Calculated properties

formula  symmetry  system  method  remark  result
MgCd3S4  Pmn21  neutral Cd vacancy  r2SCAN+rVV10  -  change in total supercell magnetisation on introducing a vacancy 0.00 μB
PbSb2Te4  R-3m  -  HSE06+D3  -  E_form -0.21 eV atom⁻¹
Tb3NS3  Pnma  -  r2SCAN+D4  -  E_form -2.34 eV atom⁻¹
Sn16ZnMg15P32  I-4  -  r2SCANh  -  E_form -0.41 eV atom⁻¹
Mg2BaO3  Cmc21  -  r2SCAN+U, scaled to measurement  -  Mn²⁺ emission energy (r2SCAN+U) 2.32 eV
Ba7La16Cu4Pt4SnO40  P1  -  r2SCAN+U  -  shear modulus μ 50 GPa; Young's modulus (Y) 132 GPa
ordered In1.5Ga0.5O3  R-3  -  r2SCAN+rVV10  -  magnetic moment per atom 0.00 μB/atom
PbNiCe  F-43m  -  DFT-r2SCAN  another defect is cheaper  E_form of the lowest-energy stoichiometric antisite pair 2.96 eV
Al5Ni2Zr(101) slab  I4/mmm  spin-paired calculation  DFT-r2SCAN  -  surface energy per unit area 1.82 J m⁻²
ordered Hf0.8Ti0.2N  R-3m  nitrogen self-interstitial (N(i))  DFT-r2SCAN  -  N binding energy (one added atom) -2.53 eV; volume change on inserting one N atom 13.3 Å^3; Δμ_tot of the cell upon incorporation of a single N atom 0.00 μB
Al2Mg2Po5  P-3m1  -  r2SCAN+rVV10  -  volume per atom 32.6 Å³/atom
NbSr6O8(110) slab  Fm-3m  -  DFT-r2SCAN  -  vacuum work function 2.32 eV
RuHf15Si16  Cm  -  DFT-r2SCAN  -  theoretical density 10.01 g cm⁻³; signed distance to the hull of all other phases (positive above) 66 meV atom⁻¹; cohesive energy E_c 6.30 eV atom⁻¹; density of states at the Fermi energy 0.37 per eV per atom
AlCo4Fe3  P4/mmm  neutral missing cobalt atom (v(Co))  DFT-r2SCAN  -  change in total supercell magnetisation on introducing a vacancy -2.81 μB
LiZnPS4 (lithium zinc thiophosphate)  I-4  -  r2SCAN+rVV10  -  shear modulus μ 17 GPa; Young's modulus (Y) 44 GPa
Ga4Pd4La3(107) slab  Immm  -  DFT-r2SCAN  -  vacuum work function 3.61 eV
PtRu2Pu5  I4/mcm  -  DFT-r2SCAN  -  magnetic moment per atom 0.00 μB/atom
ScTbS3  Pnma  -  DFT-r2SCAN  -  shear modulus μ 39 GPa; Young's modulus (Y) 101 GPa
Tl3CO3F  P63/m  -  derived from HSE06, and from the study of self-trapping (r2SCAN+rVV10, with the carrier's self-interaction removed), with any spin-orbit correction  -  theoretical energy gap, corrected for any spin-orbit coupling, minus the depth of the self-trapped hole (STH) state measured from the VBM 1.28 eV
CsCl-type AlPd  -  -  r2SCAN with the RPA's correction  -  mean formation energy of a set of vacancies (RPA-corrected) 0.84 eV
In2BiTe  P-3m1  (0001) surface  r2SCAN+rVV10  -  surface energy per unit area 0.12 J m⁻²
AlHf4N3  P63/mmc  -  DFT-PBEsol  -  weighted surface energy of the Wulff shape 2.13 J m⁻²; percentage of total facet area from the dominant form in the equilibrium morphology 35 %; flatness of the minimum-surface-energy crystal shape 1; elongation of the equilibrium morphology 1.18; particle sphericity from the Wulff construction 0.94; E_f of a 5 nm nanoparticle -1.305 eV atom⁻¹
Zr4As3  I-43d  -  r2SCAN+rVV10  -  E_form -1.21 eV atom⁻¹
MnPO4  Pnma  -  r2SCAN+U  -  magnetic moment per atom 0.67 μB/atom
V3K3O8  P-3m1  -  r2SCAN+rVV10  -  K_0 65 GPa
Sr4Ti5Si4O22  C2/m  (311) surface  DFT-r2SCAN  -  surface energy per unit area 1.15 J m⁻²
GdCuSi2  Cmcm  -  DFT-r2SCAN  -  theoretical density 6.75 g cm⁻³; signed distance to the hull of all other phases (positive above) 21 meV atom⁻¹; cohesive energy E_c 4.93 eV atom⁻¹; density of states at the Fermi energy 0.22 per eV per atom
Ba2SbH  P4/nmm  -  r2SCAN+rVV10  -  volume per atom 31.6 Å³/atom
ZnBiO3  R3  -  G₀W₀@r2SCAN  -  theoretical G₀W₀ quasiparticle band gap 1.55 eV
Ga13Co4  C2/m  -  DFT-r2SCAN  -  shear modulus μ 43 GPa; Young's modulus (Y) 114 GPa
Ni3KGe2  P63/mmc  -  DFT-r2SCAN  -  shear modulus μ 25 GPa; Young's modulus (Y) 67 GPa
Fe2CrB4  Immm  -  DFT-r2SCAN  -  theoretical band gap 0.00 eV